With RPBE//rev-vdW-DF2, we obtain for the elementary step BH3(ad) → BH2(ad) + H(ad) on acac-modified Rh(111) (ligand density 1.9 nm⁻²) (1.57 nm² cell, acac: acetylacetonate) an activation barrier from the adsorbed reactant of 0.15 eV and a reverse activation barrier from the separately adsorbed products of 0.26 eV.
Calculations on WCl6(a) → WCl5(a) + Cl(a) on Si-terminated t-WSi2(112) predosed to a coverage of 4.8 I atoms/nm² (supercell area of 1.24 nm²) with r2SCAN+rVV10//rev-vdW-DF2 (remark: the same calculation in rev-vdW-DF2 missed its lab check on clean surfaces' barriers; the layer rearranges into a higher form than its reference, and a lower one may exist; the saddle has no imaginary mode on a rigid slab) yield an activation barrier from the adsorbed reactant of 0.23 eV.
With RPBE//rev-vdW-DF2, we obtain for the reaction Ir(EtCp)(CO)2* → Ir(cyclo[C(CHCH3)CHCHCHCH])(CO)2* + H* on Ir(111) precovered with 5.6 CO per nm² (supercell area of 1.61 nm²) (remark: the reactant is unbound in this method, so this means little) an activation barrier from the adsorbed reactant of 1.47 eV.
Calculations on the reaction AlH2(iPr-amd)* → AlH2* + iPr-amd* on Al/Cu-terminated η2-CuAl(001) (axes b < c < a) (iPr-amd: N,N'-diisopropylacetamidinate) with rev-vdW-DF2 (remark: this method missed its lab check; the barrier may be too low, as DFT didn't follow the whole path) yield an activation barrier from the adsorbed reactant of 0.82 eV and an energy of the transition state relative to the gas-phase reactant of -1.34 eV.
Calculations on the reaction Al(N(CH3)2)3* → Al(N(CH3)2)2* + N(CH3)2* on Al-terminated θ-CuAl2(001) precovered with 3.3 (Cp) per nm² (supercell area of 1.83 nm²) with RPBE//rev-vdW-DF2 (remark: the surface itself rearranges; the layer rearranges into a higher form than its reference, and a lower one may exist; the search may have missed a lower arrangement of the layer; the reactant is unbound in this method, so this means little) yield an activation barrier from the adsorbed reactant of 2.38 eV.
With optB88-vdW//rev-vdW-DF2, we obtain for Al(CH3CH(CH2)CH3)(CH2CHCH2)(ad) dissociation to Al(CH3CH(CH2)CH3)(ad) + CH2CHCH2(ad) over Ni2Al3(10-11) with Al termination (remark: the same calculation in rev-vdW-DF2 missed its lab check; the saddle has no imaginary mode on a rigid slab; the barrier may be too low, as DFT didn't follow the whole path) an activation barrier from the adsorbed reactant of 0.06 eV.
With RPBE//rev-vdW-DF2, we obtain for the elementary step *CH3C(O)2CHC(CH3)O → *acac + *O over Pt(111) (acac: acetylacetonate) an activation barrier from the adsorbed reactant of 0.76 eV.
With optB88-vdW//rev-vdW-DF2, we obtain for N(CH3)2* → CH3NCH2* + H* on C-precovered, Si-terminated Mo3Si(110) (8.9 C/nm²) (supercell area of 1.35 nm²) (remark: the same calculation in rev-vdW-DF2 missed its lab check on clean surfaces' barriers; the surface itself rearranges; the barrier may be too high, as the path starts above the reactants' lowest state; the layer rearranges into a higher form than its reference, and a lower one may exist; may include a further rebuilding of the surface) an activation barrier from the adsorbed reactant of 1.60 eV and a reverse activation barrier from the separately adsorbed products of 1.13 eV.
Calculations on the reaction Hf(NH3)CpCl* → Hf(HCl)(NH2)(Cp)* on Hf/N-terminated HfN(100) with RPBE//rev-vdW-DF2 (remark: only an estimate, as no saddle converged; a reactant or product has no intact minimum) yield an activation barrier from the adsorbed reactant of 1.89 eV.
Calculations on bond cleavage in adsorbed SiHF2 yielding SiF2* + H* on the Mo/Si termination of tetragonal MoSi2(110) with optB88-vdW//rev-vdW-DF2 (remark: the same calculation in rev-vdW-DF2 missed its lab check; the saddle has no imaginary mode on a rigid slab; the saddle is mainly another motion than the bond's breaking) yield an activation barrier from the adsorbed reactant of 0.28 eV.
Calculations on H2O(a) → OH(a) + H(a) on Ru(0001) precovered with 1.3 2,4-dimethylpentadienyl/nm² (1.59 nm² cell, dmpd: 2,4-dimethylpentadienyl) with r2SCAN+rVV10//rev-vdW-DF2 (remark: the same calculation in rev-vdW-DF2 missed its lab check on clean surfaces' barriers) yield an activation barrier from the adsorbed reactant of 0.67 eV and a reverse activation barrier from the separately adsorbed products of 1.16 eV.
Calculations on HCOOH* dissociation to COOH* + H* on CH2CHCH2/Mo(110) with 2.7 CH2CHCH2 species/nm² (supercell area of 1.12 nm²) with rev-vdW-DF2 (remark: this method missed its lab check on clean surfaces' barriers; the barrier may be far too high, as the path may not begin at the reactant's lowest pose) yield an activation barrier from the adsorbed reactant of 0.38 eV.